Simulation summary

Ta2Nb2C3, (11-20) film, about 8 Å thick (on the ordered crystal's own axes), with V for the outermost Ta by r2SCAN meta-GGA (remark: doubtful) -> WF 3.76 eV
ScIrSn (space group P-62m), (10-10) surface, 6.5 Å film by HSE06 hybrid DFT -> WF 3.97 eV
Hf5Pd3 (space group P4/mmm), (1 1 0) surface plane, slab thickness = 4.6 Å by HSE06 hybrid DFT -> WF 3.86 eV
Ga4Rh (space group P-421c), (1 0 1) surface plane, slab thickness = 7.9 Å by BLYP -> WF 3.37 eV
silver nickel oxide (space group C2/c), (0 0 1) surface plane, slab thickness = 7.4 Å by DFT (PBEsol) -> WF 4.99 eV
B2La3N4 (space group Immm), (1 0 0) surface plane, slab thickness = 7.2 Å by HSEsol+SOC -> WF 2.86 eV
FeRuSnZr (space group F-43m), (1 1 0) surface plane, slab thickness = 8.9 Å by r2SCAN meta-GGA -> WF 4.15 eV
MnCo4Ni4 (space group I4/mmm), (100) surface, 11.1 Å film by DFT (PBEsol) -> WF 4.57 eV
AlAu4Y5 (space group P4/mmm), (1 0 1) surface plane, slab thickness = 13.9 Å by DFT-LDA -> WF 3.20 eV
CaIrTa (space group P4/nmm), (1 0 0) surface plane, slab thickness = 11.1 Å by DFT (PBEsol) -> WF 3.62 eV
BaNiF6, (11-20) film, about 11 Å thick, with Cl for the outermost F by r2SCAN meta-GGA -> WF 6.41 eV
InSnBi (space group I4mm), (100) surface, 7.2 Å film by SOGGA -> WF 3.81 eV
PtRu (space group R-3m), (11-20) surface plane, slab thickness = 5.4 Å by MS-PBEl -> WF 4.88 eV
CuIr2O6 (space group P42/mnm), (1 0 0) surface plane, slab thickness = 4.5 Å by DFT (PBEsol) -> WF 6.24 eV
cubic zirconium(III) nitride, (0 0 1) surface plane, slab thickness = 9.1 Å by HSE06 hybrid DFT -> WF 1.88 eV; vs experiment: ZrN (Fm-3m): work function = 3.9 eV
FeRh2Ge, (100) film, about 8 Å thick (on the ordered crystal's own axes), with Ru for the outermost Fe by HSE12 (remark: doubtful) -> WF 4.63 eV
AgCu2Zn3 (space group P4/mmm), (110) surface, 6.0 Å film by r2SCAN+SOC -> WF 4.57 eV
AgAuPdSn (space group F-43m), (1 1 0) surface plane, slab thickness = 9.2 Å by HISS -> WF 4.52 eV
CeGe2Rh2 (space group I4/mmm), (1 0 0) surface plane, slab thickness = 4.1 Å by DFT-LDA -> WF 4.26 eV
CoRh4 (space group R-3m), (11-20) surface plane, slab thickness = 4.0 Å by r2SCAN meta-GGA -> WF 4.51 eV
Hf6In2N (space group P-3m1), (0001) surface plane, slab thickness = 20.4 Å by vdW-DF3-opt2 -> WF 4.47 eV
Rh3Ru, slab model of the (100) surface, about 8 Å thick, with osmium in place of the outermost ruthenium by v2-sregTM -> WF 5.27 eV
PaO2 (space group Fm-3m), (111) surface, 12.5 Å film by r2SCAN+D4 -> WF 2.49 eV
GeNiPd (space group P-62m), (10-10) surface plane, slab thickness = 5.4 Å by HSE06 hybrid DFT -> WF 4.52 eV
LiC6 (space group P6/mmm), (10-10) surface, 11.2 Å film by DFT (PBEsol) -> WF 5.56 eV
AlFe6Ga2 (space group C2/m), (1 0 0) surface plane, slab thickness = 3.9 Å by HSE06 hybrid DFT (remark: doubtful: the cells may differ in a second way, such as a distortion that only some of them made, so their differences needn't come from the stated change) -> WF 3.89 eV
GeHfTa (space group P4/nmm), (1 0 1) surface plane, slab thickness = 10.2 Å by r2SCAN meta-GGA -> WF 3.51 eV
CdLaPd (space group P-62m), (10-10) surface plane, slab thickness = 6.6 Å by r2SCAN+D3(BJ)-ATM+SOC -> WF 2.86 eV
molybdenum(IV) telluride, aluminum-on-molybdenum substitution (Al_Mo) in a sheet, doped with 25% aluminum by DFT-LDA (remark: doubtful) -> WF 4.99 eV
FeCoNi (space group P4/mmm), (110) surface, 5.2 Å film by DFT (PBEsol) -> WF 4.83 eV
CsK2Au2 (space group Cmc21), (100) surface, 5.1 Å film by HSE12s -> WF 1.77 eV
Ag2GaAl6 (space group C2/m), (100) surface, 12.7 Å film by HSE06 hybrid DFT -> WF 4.01 eV